Computed values

Si-terminated NiSi2(111) with one Si atom in the surface plane replaced by Sc was studied in BEEF-vdW on rescaled rev-vdW-DF2 geometries (remark: the same calculation in rev-vdW-DF2 missed its lab check on pure metals), where its substitution energy (Sc taken from solid Sc, Si returned to solid Si) equals -0.84 eV and its segregation energy (from the like site 4.6 Å deep, negative if this site is favored) equals -0.25 eV.
a single zirconium solute atom on a substitutional site 4.6 Å below the (100) surface of molybdenum was studied in rev-vdW-DF2 (remark: this method missed its lab check on pure metals), where its substitution energy (Zr taken from solid Zr, Mo returned to solid Mo) equals 0.15 eV.
Ti substituting for Ta in amorphous Ir45Ta55 (site average) was studied in DFT-r2SCAN (remark: not checked against measurements; a learned potential made the glass; only 2 sites gave a value), where its substitution energy (against bulk Ti and bulk Ta) equals -0.48 eV.
Hf in place of one Mo atom 4.6 Å below the Mo/Si-terminated tetragonal MoSi2(110) surface was studied in BEEF-vdW on rescaled rev-vdW-DF2 geometries (remark: the same calculation in rev-vdW-DF2 missed its lab check on pure metals), where its substitution energy (Hf taken from solid Hf, Mo returned to solid Mo) equals 1.07 eV.
Ag substituting for Ru in amorphous Ru50Ti50 (site average) was studied in PBEsol on r2SCAN geometries (remark: not checked against measurements; a learned potential made the glass), where its substitution energy (against bulk Ag and bulk Ru) equals 1.01 eV.
Within RPBE on r2SCAN geometries, K substituting for W in amorphous Ni55W45 (site average) (remark: not checked against measurements; a learned potential made the glass; only 1 site gave a value) is found to have a substitution energy (against bulk K and bulk W) of 5.07 eV.
Within DFT-r2SCAN, Y substituting for Ta in amorphous Ta75Si25 (site average) (remark: not checked against measurements; a learned potential made the glass) is found to have a substitution energy (against bulk Y and bulk Ta) of 2.00 eV.
Ga substituting for Ta in amorphous Ir45Ta55 (site average) was studied in PBEsol on r2SCAN geometries (remark: not checked against measurements; a learned potential made the glass; only 2 sites gave a value), where its substitution energy (against bulk Ga and bulk Ta) equals -0.15 eV.
Within BEEF-vdW on rescaled rev-vdW-DF2 geometries, Nb in place of one Si atom 1.9 Å below the Si-terminated NbSi2(10-12) surface (remark: the same calculation in rev-vdW-DF2 missed its lab check on pure metals) is found to have a substitution energy (Nb taken from solid Nb, Si returned to solid Si) of 1.62 eV and a segregation energy (from the like site 4.1 Å deep, negative if this site is favored) of -0.24 eV.
Li substituting for Ti in amorphous TiSi (site average) was studied in DFT-r2SCAN (remark: not checked against measurements; a learned potential made the glass), where its substitution energy (against bulk Li and bulk Ti) equals 1.09 eV.
Li on Ru's site in amorphous Ru70Ta30 (mean over sites) was studied in RPBE on r2SCAN geometries (remark: not checked against measurements; a learned potential made the glass), where its substitution energy (against bulk Li and bulk Ru) equals 0.52 eV.
Within PBEsol on r2SCAN geometries, K substituting for Ta in amorphous Ta4N (site average) (remark: not checked against measurements; a learned potential made the glass) is found to have a substitution energy (against bulk K and bulk Ta) of 5.13 eV.
Pt substituting for Nb in amorphous Ni60Nb40 (site average) was studied in PBEsol on r2SCAN geometries (remark: not checked against measurements; a learned potential made the glass; only 2 sites gave a value), where its substitution energy (against bulk Pt and bulk Nb) equals -0.75 eV.
Sc substituting for one Ni atom at a depth of 5.0 Å in Ni/Si-terminated NiSi(010) (b < a < c setting) was studied in BEEF-vdW on rescaled rev-vdW-DF2 geometries (remark: the same calculation in rev-vdW-DF2 missed its lab check on pure metals), where its substitution energy (Sc taken from solid Sc, Ni returned to ferromagnetic solid Ni) equals 1.84 eV.
Within RPBE on r2SCAN geometries, K substituting for Zr in amorphous ZrB2 (site average) (remark: not checked against measurements; a learned potential made the glass) is found to have a substitution energy (against bulk K and bulk Zr) of 5.25 eV.
Within r2SCAN+rVV10 on rescaled rev-vdW-DF2 geometries, a single copper solute atom on a substitutional site 2.2 Å below the (0001) surface of titanium (remark: the same calculation in rev-vdW-DF2 missed its lab check on pure metals; magnetic, but relaxed without spin) is found to have a substitution energy (Cu taken from solid Cu, Ti returned to solid Ti) of 0.31 eV and a segregation energy (from the like site 4.5 Å deep, negative if this site is favored) of 0.15 eV.
Zr substituting for one Co atom at a depth of 3.0 Å in Co/Si-terminated CoSi(100) was studied in BEEF-vdW on rescaled rev-vdW-DF2 geometries (remark: the same calculation in rev-vdW-DF2 missed its lab check on pure metals; the clean slab may be magnetic), where its substitution energy (Zr taken from solid Zr, Co returned to ferromagnetic solid Co) equals 1.78 eV.
Within r2SCAN+rVV10 on rescaled rev-vdW-DF2 geometries, Sb_Ni in FM Ni(111) (site depth 4.0 Å) (remark: the same calculation in rev-vdW-DF2 missed its lab check on pure metals) is found to have a substitution energy (Sb taken from gaseous SbH3 minus 3/2 H2, Ni returned to ferromagnetic solid Ni) of -1.21 eV.
Within RPBE on r2SCAN geometries, Ga substituting for Ru in amorphous Ru50Ti50 (site average) (remark: not checked against measurements; a learned potential made the glass) is found to have a substitution energy (against bulk Ga and bulk Ru) of -0.36 eV.
Hf substituting for Ti in amorphous TiB2 (site average) was studied in PBEsol on r2SCAN geometries (remark: not checked against measurements; a learned potential made the glass), where its substitution energy (against bulk Hf and bulk Ti) equals 0.37 eV.
Within rev-vdW-DF2, Ir in place of one Ti atom 5.1 Å below the Si/Ti-terminated Ti5Si3(0001) surface (remark: this method missed its lab check on pure metals) is found to have a substitution energy (Ir taken from solid Ir, Ti returned to solid Ti) of 0.40 eV.
Within rev-vdW-DF2, H substituting for one Ir atom at a depth of 0.6 Å in Si-terminated IrSi(011) (b<a<c, H to one side of the vacancy, vacancy creation included) (remark: this method missed its lab check on pure metals; metastable, as the impurity lies lower away from the site) is found to have a substitution energy (H taken from gaseous ½ H2, Ir returned to solid Ir) of 1.57 eV and a segregation energy (from the like site 3.5 Å deep, negative if this site is favored) of 0.05 eV.
Within r2SCAN+rVV10 on rescaled rev-vdW-DF2 geometries, substitutional Sb replacing one N atom at a depth of 0.8 Å beneath the N-terminated ε-TaN(10-11) surface (Sb moves off-site on relaxation) (remark: the same calculation in rev-vdW-DF2 missed its lab check on pure metals) is found to have a substitution energy (Sb taken from gaseous SbH3 minus 3/2 H2, N returned to gaseous NH3 minus 3/2 H2) of -0.44 eV and a segregation energy (from the like site 4.8 Å deep, negative if this site is favored) of -9.35 eV.
Within BEEF-vdW on rescaled rev-vdW-DF2 geometries, Si/Ti-terminated C54-TiSi2(131) with one Ti atom at 2.8 Å depth replaced by In (indexed with a < b < c) (remark: the same calculation in rev-vdW-DF2 missed its lab check on pure metals) is found to have a substitution energy (In taken from gaseous InH3 minus 3/2 H2, Ti returned to solid Ti) of 2.11 eV and a segregation energy (from the like site 4.6 Å deep, negative if this site is favored) of 0.17 eV.